crystal, space group, case, method, remark, result, expt.
CdPb3Se3Te, R3m, -, DFT (PBEsol), -, directional harmonic mean hole mass ⟨1/mh*⟩⁻¹ 0.299 m_e; Voigt–Reuss–Hill shear modulus 22.16 GPa; E_Hill 58.60 GPa; C11 80.63 GPa; C12 41.75 GPa, -
MgCd2S2Te, Imm2, -, vdW-DF2, -, atomic volume 30 Å³ per atom, -
LuO2, P-1, on the lattice of LaO2, r2SCAN meta-GGA, "doubtful: a control may not isolate what it is meant to, or may not be quite as described", electronic density of states near the Fermi level (within about 0.2 eV) 0.335 states/eV per atom, -
BiIn4Sb3, P-43m, uniaxial strain ε = +1.6% along [001], vdW-DF2, -, wavenumber of the lowest-lying optical phonon at the Brillouin zone centre (negative if imaginary) 28.88 cm^-1, -
HfNb2N, P4/nmm, -, OFR2, -, atomic volume 15 Å³ per atom, -
ordered KTa0.5Nb2.5O8, P1, -, r2SCAN meta-GGA, -, static dielectric constant κ 21, -
Li2Ga2Se3Te, C2, -, DD-r2SCANH+SOC, -, calculated band gap 3.3 eV, -
MoNi6In, P4/mmm, -, BEEF-vdW, -, formation energy per atom -0.1 eV/atom, -
ordered Sc0.25Ga0.25Al0.5N, Cm, uniaxial strain ε = -3% along [001], DFT-LDA, -, calculated minimum direct energy gap 3.452 eV, -
Cs2Pb2STe2, C2/m, -, PBE0, -, calculated band gap 1.9 eV, -
Ta2Ba3O8, R-3m, -, WC, -, calculated band gap 4.5 eV, -
NiCoZrHf, Amm2, "under biaxial strain of +2% in the (001) plane, other dimensions fixed", DFT (PBEsol), -, wavenumber of the lowest-lying optical phonon at the Brillouin zone centre (negative if imaginary) 108.6 cm^-1, -
Mg3Se2Te, I-4m2, -, vdW-DF-C09, -, wavenumber of the lowest-lying optical phonon at the Brillouin zone centre (negative if imaginary) 40.51 cm^-1, -
ScCs2Cl5, P4/mmm, -, SCAN+rVV10, -, formation energy per atom -2.5 eV/atom, -
famatinite Cu3SbS4, I-42m, "+2.4% biaxial strain in the (100) plane, other dimensions held", HSE06 hybrid DFT, doubtful, calculated minimum direct energy gap 0.741 eV, "unstrained Cu3SbS4 (famatinite, I-42m): band gap = 0.74 eV (298 K)"
ZnRuZrHf, I4/mmm, -, r2SCAN+SOC, -, atomic volume 18 Å³ per atom, -